Calculated properties

formula & space group & case & theory & remark & vacuum work function [eV] \\
\hline
In$_5$Ti$_2$ & - & thin (100)-oriented layer, about 10 Å thick, with Cd for the outermost In & r2SCAN meta-GGA & doubtful & 4.18 \\
Co$_3$WTi$_2$Ge$_3$ & Amm2, orthorhombic & (0 1 0)-oriented surface, 5.2 Å film & HSEsol & doubtful & 3.97 \\
MoPd4 & R-3m & (10-11) surface, 7.1 Å film & HSE03 & - & 4.80 \\
GaZn$_8$Ni$_6$ & R$\bar{3}$, rhombohedral & (0001)-oriented surface, 9.7 Å film & DFT (PBEsol) & - & 4.23 \\
TiHf$_2$Te$_6$ & - & neutral titanium antisite on the tellurium site (Ti$_{Te}$) (next to 3 Hf) in a sheet, 27-atom cell & rev-vdW-DF2 & doubtful & 4.68 \\
La$_3$N$_2$S & P$\bar{3}$m1, trigonal & (11$\bar{2}$0)-oriented surface, 9.5 Å film & HSE06 hybrid DFT & - & 2.02 \\
Pt$_3$La$_3$P$_2$ & - & thin (001)-oriented layer, about 8 Å thick (on the ordered crystal's own axes), with Au for the outermost Pt & r2SCAN meta-GGA & - & 3.87 \\
VMnFeAl & F-43m & (110) surface, 8.0 Å film & rev-vdW-DF2 & doubtful & 4.95 \\
Al$_2$CoTa & P4/mmm, tetragonal & (1 1 0)-oriented surface, 12.0 Å film & DFT-LDA & - & 4.45 \\
CuZr$_4$C$_2$N & R$\bar{3}$m, rhombohedral & (11$\bar{2}$0)-oriented surface, 8.2 Å film & HISS & - & 2.96 \\
RuHfSi & Pnma, orthorhombic & (1 0 0)-oriented surface, 9.5 Å film & r²SCAN+D3(BJ)-ATM & - & 4.79 \\
niobium subcarbide & - & thin (010)-oriented layer, about 8 Å thick, with Ti for the outermost Nb & HSE06 hybrid DFT & doubtful: this k-mesh is coarse for a metal & 3.27 \\
InAg$_3$Ca & I4mm, tetragonal & (1 0 0)-oriented surface, 10.3 Å film & r2SCAN meta-GGA & - & 3.61 \\
AuTi & - & thin (100)-oriented layer, about 14 Å thick, with Ag for the outermost Au & SOGGA & - & 4.36 \\
Mo$_4$W$_2$Nb & Fmmm, orthorhombic & (1 0 0)-oriented surface, 4.7 Å film & DFT (PBEsol) & - & 4.04 \\
AlB2-type gadolinium diboride & - & (11$\bar{2}$0)-oriented surface, 6.5 Å film & DFT (PBEsol) & - & 2.55 \\